Within r2SCAN on r2SCAN+rVV10 geometries, intact adsorbed EtOH on bare Al(111) (coverage 0.91 per nm²) is found to have a WF after adsorption of 3.16 eV.

A Ga atom (neighbours O at 1.81, 1.83, 1.87 and 1.90 Å; nearest metal Zn at 3.05 Å; 4.19 Å from the defect) at an O vacancy (charge +1; the missing O was bonded to 2 Ga and 1 Zn; nearest metals Ga at 1.6 Å, Zn at 2.6 Å, Ga at 2.7 Å, Ga at 3.1 Å and Zn at 3.2 Å) in amorphous gallium-zinc oxide (1:1 Ga:Zn) was studied in HSE06 on r2SCAN geometries (remark: a learned potential made the glass; this form is never the stable one in HSE06), where its site-projected s spin magnetisation (PAW sphere) equals 0.005 electrons, its spin-up minus spin-down p occupancy of the atom's PAW sphere equals 0.006 electrons and its d-orbital spin population in the atom's PAW sphere equals 0.002 electrons.

A Ni interstitial in ZnTe (zinc telluride) (space group F-43m) (with the pure elements as reservoirs) was studied in hybrid DFT (HSE06) (remark: a lower state may be missing; a hybrid suits this metal reservoir poorly; not checked against measurements), where its formation energy (EF = Eg/2) equals 1.47 eV, its lowest-formation-energy charge state at midgap equals 1 e, its formation energy in the +1 charge state with the Fermi level at the valence band maximum equals 0.31 eV and its formation energy in the 0 charge state with the Fermi level at the valence band maximum equals 1.50 eV.

Within HSE06 on r2SCAN+rVV10 geometries, sphalerite-type AlN with Zr occupying 12.5% of the cation sublattice and compensating vacancies occupying 4.17% of it (stress-free, one quasi-random Al40Zr6N48 cell) (remark: not checked against measurements) is found to have a valence band offset relative to the wurtzite phase (anion-aligned) of 0.40 eV and an E_CBM − E_CBM(wurtzite), aligned at the anions of -0.48 eV.

An O vacancy (3.8 Å into the amorphous HfO2 from the electrode's outer plane; nearest its centre are O at 1.8 Å, O at 1.9 Å and O at 2.0 Å) in a stack of TaN(001)/a-HfO2/TaN(001) MIM structure with 4.8 added oxygen atoms per nm² was studied in PBEsol on r2SCAN geometries (remark: atoms' shifts narrowly missed their lab check; one small model of the interface; the stack has a lower, rebuilt form), where its defect-induced initial-state O 1s CLS of a single atom at 2.7 Å from the centre of the defect equals 0.15 eV, its defect-induced initial-state O 1s CLS of a single atom at 2.8 Å from the centre of the defect equals 0.03 eV, its defect-induced initial-state O 1s CLS of a single atom at 3.4 Å from the centre of the defect equals 0.01 eV, its defect-induced initial-state O 1s CLS of a single atom at 3.6 Å from the centre of the defect equals 0.20 eV, its defect-induced initial-state Hf 4f CLS of a single atom at 3.6 Å from the centre of the defect equals 0.11 eV and its defect-induced initial-state O 1s binding-energy shift for one atom 3.7 Å from the defect center (lower-valued of 2 site types at that distance) equals -0.12 eV.

two H trapped at one O vacancy in amorphous In–Ga–Zn–O with an In:Ga:Zn cation ratio of 4:2:3 was studied in HSE06 (relaxed in HSE06) (remark: a learned potential made the glass; not checked against measurements; in r2SCAN it would probably ionise first at some sites), where its σ(Ea,min) over sites for a single metal-to-metal H hop, q = 0 equals 0.41 eV.

Within hybrid DFT (HSE06), a Si dangling bond (backed by three Si, a model of the Pb1 centre) with B in place of the Si near the interface of (001) silicon with a SiO2 overlayer (0.7 Å into the Si from interface 2) (remark: one site in one model; not checked against measurements) is found to have a passivation reaction energy (negative if exothermic) exchanging atoms with α-rhombohedral B and Si (Fermi level at mid-gap of Si) of 0.50 eV.

Co diffusing by the vacancy mechanism in TiC (titanium carbide) (space group Fm-3m) (on Ti's site, paired with a vacancy of Ti) was studied in DFT (r2SCAN) (remark: not checked against measurements; an upper bound; a lower path may be missing; activation energies built on it missed their lab check), where its barrier to long-range 3D migration equals 5.62 eV and its maximum saddle-point energy of the dopant-moving jumps, with the lowest dopant–vacancy pair as zero equals 4.33 eV.

the gas-phase reaction Si(CH3)3(OC(CF3)(CHC(CF3)(O))) → Si(CH3)3(OC(CF3)(CHCO)) + CF3 was studied in optB88-vdW//PBE0-D3(BJ) (remark: not checked against measurements), where its enthalpy of reaction at 298 K equals 317.1 kJ/mol.

an isolated pair of neutral Mn and Ru atoms (lowest electronic state found, relative to the separate atoms) was studied in scalar-relativistic ωB97M-V (remark: not checked against measurements), where its pair potential V(r) at r = 0.6 Å equals 986.4 eV, its pair potential V(r) at r = 0.7 Å equals 533.2 eV, its pair potential V(r) at r = 0.8 Å equals 297.5 eV, its pair potential V(r) at r = 0.9 Å equals 172.1 eV, its pair potential V(r) at r = 1 Å equals 101.4 eV and its pair potential V(r) at r = 1.1 Å equals 59.64 eV.

a Si dangling bond (backed by two Si and one O) with added H near the interface of HfO2/SiO2 on Si(001) (0.5 Å into the Si from interface 4, the lower (001) face of Si against SiO2) was studied in DFT (r2SCAN) (remark: one site in one model; this method missed its lab check), where its Si–H interatomic distance, q = 0 equals 1.488 angstrom, its ωe of the Si-H stretch, charge state 0 equals 2178 cm⁻¹, its anharmonically corrected Si-H stretching frequency, q = 0 equals 2108 cm⁻¹, its harmonic Si–²H stretching frequency, charge state 0 equals 1567 cm⁻¹ and its ν_anh(Si-D), charge 0 equals 1531 cm⁻¹.

Within DFT (r2SCAN), H interstitial in amorphous In-Ga-Zn-O (In:Ga:Zn = 1:4:1) (remark: a learned potential made the glass; probably too shallow; leaves out levels buried in the valence band) is found to have a site-to-site standard deviation of the filled Kohn-Sham H level, q = -1 of 0.23 eV.

Within optB88-vdW//r2SCAN+rVV10, the reaction RuCp2 → Ru(C5H5)* + C5H5* (with further changes of bonds, opening one of the surface's Si-Si bonds; RuCp2 = bis(cyclopentadienyl)ruthenium) on Si(100) (2×1) reconstructed surface with every dimer atom capped by one H (1.18 nm² cell) (remark: r2SCAN+rVV10 missed its lab check on barriers; a higher saddle may lie on the way; other bonds change too; the saddle covers only part of the step) is found to have an activation energy from the adsorbed state of 2.35 eV and an ETS relative to the separated reactants of 1.66 eV.

Within HISS, a Si dangling bond (backed by three Si, a centre of the Pb family) near the interface of Si2N2O on Si(001) (0.8 Å into the Si from interface 1, total charge 0, reaction: Si-H + H2O → Si-OH + H2) (remark: one path at one site in one model; the bonds that change differ from those named; not checked against measurements) is found to have a ΔE‡ (forward) of 2.27 eV, a reverse reaction barrier of 2.40 eV and an energy of reaction (final minus initial state) of -0.13 eV.

Within PW6B95-D3(BJ)//ωB97X-D3(BJ), the vapor-phase ligand metathesis of TiBr4 with SiH2Cl2 giving TiBr3Cl and SiH2BrCl (remark: not checked against measurements) is found to have a ΔH_rxn at 298 K of 6.6 kJ/mol.

CH3C(CH)CHC(CH)CH3* → CH3C(C)CHC(CH)CH3* + H* on Ru(10-15) was studied in harmonic transition-state theory on rev-vdW-DF2 (remark: this method missed its lab check on barriers), where its log10 of the rate constant of the forward reaction in s⁻¹ at 200 °C equals 11.8, its log10 of the rate constant of the forward reaction in s⁻¹ at 300 °C equals 12.1, its log10 of the rate constant of the forward reaction in s⁻¹ at 400 °C equals 12.3 and its log10 of the reverse rate coefficient in s⁻¹ per surface site at 300 °C, for unit coverages of the reacting species equals 3.4.

an isolated Sb⁰–Pt⁰ atom pair (lowest electronic state found, relative to the separate atoms) was studied in scalar-relativistic MP2 (remark: not checked against measurements; lacks spin-orbit coupling, which matters here), where its pair potential V(r) at r = 1.2 Å equals 133.6 eV, its pair potential V(r) at r = 1.3 Å equals 84.72 eV, its pair potential V(r) at r = 1.4 Å equals 53.04 eV, its pair potential V(r) at r = 1.5 Å equals 31.99 eV, its pair potential V(r) at r = 1.6 Å equals 18.36 eV and its pair potential V(r) at r = 1.8 Å equals 3.947 eV.

Within RPBE on r2SCAN+rVV10 geometries, a P4mm KNbO3(001) ferroelectric capacitor with RuO2-terminated SrRuO3(001) top and bottom electrodes in short circuit (17 cation planes thick, ending in KO, cubic perovskite SrRuO3 strained to fit the film, abrupt single-domain model) (remark: the same calculation in HSE06 missed its lab check; sensitive to spin; a band edge may be pinned at the Fermi level) is found to have an n-type Schottky barrier with polarisation pointing away from the interface of 0.96 eV, a Schottky barrier for electrons ΦBn (P toward the contact) of 0.13 eV, a p-type Schottky barrier with polarisation pointing away from the interface of 0.67 eV and a hole barrier height for polarization directed toward the interface of 1.51 eV.

Within hybrid DFT (HSE06), substitutional Hf on the Y site in rhombohedral yttrium oxyfluoride (space group R-3m) (with the pure elements as reservoirs) (remark: a hybrid suits this metal reservoir poorly; not checked against measurements) is found to have a formation energy (EF = Eg/2) of 0.53 eV, a lowest-formation-energy charge state at midgap of 1 e, a formation energy in the +1 charge state with the Fermi level at the valence band maximum of -2.79 eV, a formation energy in the 0 charge state with the Fermi level at the valence band maximum of 3.07 eV and a formation energy in the -1 charge state with the Fermi level at the valence band maximum of 9.15 eV.

Within PBE0-D3(BJ)//ωB97X-D3(BJ), the gas-phase ligand exchange Al(CH3CH(CH3)O)(CH3)2 + Si2H6 → AlH(CH3)2 + CH3CH(CH3)OSiH2SiH3 (remark: not checked against measurements; the saddle lies below the separated products) is found to have an enthalpy of the singlet transition state relative to the separated reactants at 298 K of -6.0 kJ/mol.

Within DFT (r2SCAN), Ir (fcc) Σ=3 asymmetric tilt boundary, GB planes (110)/(114), rotation axis [1-10] (remark: not checked against measurements) is found to have a work of separation of the interface of 5.11 J m-2.

An O atom (bonded to 2 In, 1 Ga and 1 Zn; 2.69 Å from the defect) at an O vacancy holding one H (charge -1; as H on metal; the missing O was bonded to 2 In and 1 Ga; nearest metals Ga at 1.6 Å, In at 2.1 Å, In at 2.7 Å, Ga at 3.5 Å and Ga at 3.6 Å) in a-InGaZnO4 cooled at a rate of 270 × 10¹² K/s was studied in LAK on r2SCAN geometries (remark: such values missed their lab check; a learned potential made the glass; it may ionize in a larger cell; metals trap two of the electrons, and in HSE06 such forms are almost never as stable as charge +1), where its ¹⁷O NMR quadrupolar coupling parameter C_Q equals 3.40 MHz.

Within RPBE//rev-vdW-DF2, CH3OH* ⟶ CH2OH* + H* at the Al-terminated (110) facet of γ-phase TiAl (remark: not checked against measurements) is found to have a ΔEr (each adsorbed species calculated separately) of 0.26 eV.

Within r2SCAN ΔSCF on r2SCAN+rVV10 geometries, an F atom (bonded to Al and Ru of the surface) of reacted XeF2 (split into Xe (on Ru), F (on Al) and F (on Al and Ru)) on bare (110) face of RuAl (coverage 1.00 per nm²) (remark: its lab check passed, but had no case like this; other products may be lower) is found to have a binding energy of the F 1s photoemission line (zero at the Fermi level, calibrated using one measured line) of 684.09 eV.

Mo(CO)4/MoSi2(10-11) (hexagonal phase, Si termination) was studied in rev-vdW-DF2 (remark: this method missed its lab check), where its formation energy relative to Mo(s), CH4(g), H2O(g) and H2(g) equals 5.96 eV.

Within r2SCAN-D4//ωB97X-D3(BJ), the prereaction adduct in the vapor-phase silylation RhCl(PF3)2 + Si2H6 → Rh(SiH3)(PF3)2 + SiH3Cl (singlet) (remark: not checked against measurements) is found to have a relative enthalpy at 298 K (vs. separated reactants) of -133.5 kJ/mol.

Within r2SCAN+rVV10, one Nb atom on free-standing monolayer 1H-WS2 with two S vacancies, one in each face and as close as they can be (where it lands) (remark: this method missed its lab check) is found to have a perpendicular distance from the mid-plane of the sheet of 1.98 angstrom.

Within ωB97X-D3(BJ), gaseous In(CH2tBu)Cl2 (name: dichloro(neopentyl)indium) is found to have an indium–carbon distance (centre to ligand) of 2.123 angstrom, an indium–chlorine distance (centre to ligand) of 2.318 angstrom, a C-In-Cl bond angle (min.) of 122 deg, a widest angle at indium between In–C and In–Cl bonds of 129 deg and an angle subtended at In by two Cl atoms of 109 deg.

N(CH3)2 adsorbed on Si/Ti-terminated C54-TiSi2(131) (axes a < b < c) was studied in rev-vdW-DF2 (remark: this method missed its lab check), where its reaction energy to form it from the gases CH4, NH3 and H2 equals 0.68 eV.

Within ωB97M-V/C-PCM//B3LYP-D4, the aqueous cleavage of the Si-O bond of Si(OSiH3)2(SiH3)-OSiH3 (a cluster model of silicon's native oxide) by water (3 further explicit waters, in pure water, associative path) (remark: this method missed its lab check; in ωB97M-V/SMD it lies below a neighboring minimum, so is no barrier from that side) is found to have a Gibbs free energy ΔG at 25 °C of the second transition state, in which the Si–O bond breaks and H is transferred, referenced to infinitely separated reactants of 82.4 kJ/mol.

the reaction W((CH3)3CN)2* → W((CH3)3CN)* + (CH3)3CN* on W(110) was studied in harmonic transition-state theory on RPBE//rev-vdW-DF2 (remark: a bond is so stretched that an adsorbate may be little more than its pieces; a ligand is bound by another atom than usual; no saddle, and the path may rise further), where its log10 of the reverse rate coefficient in s⁻¹ per surface site at 300 °C, for unit coverages of the reacting species equals 1.5.

The etch step (*O)2(*S)SiF + H2O(g) → (*O)2SiF(OH) + *SH (H2O breaking the Si-S back bond; S in place of one of the site's O neighbours) on OH-terminated SiO2(101) (α-cristobalite, single silanols, 4.9 OH nm⁻²) (1.63 nm² cell) was studied in transition-state theory on RPBE//r2SCAN+rVV10 (remark: r2SCAN+rVV10 missed its lab check on barriers), where its log10 of the forward rate per vacant site (s⁻¹) from the gas at a reactant partial pressure of 1 Torr and 25 °C equals -25.2, its log10 of the forward rate per vacant site (s⁻¹) from the gas at a reactant partial pressure of 1 Torr and 250 °C equals -13.6, its log10 of the forward rate per vacant site (s⁻¹) from the gas at a reactant partial pressure of 1 Torr and 600 °C equals -7.3, its log10 of the rate constant in s⁻¹ for reaction from the adsorbed state at 25 °C equals -18.5 and its log10 of the rate constant in s⁻¹ for reaction from the adsorbed state at 250 °C equals -5.3.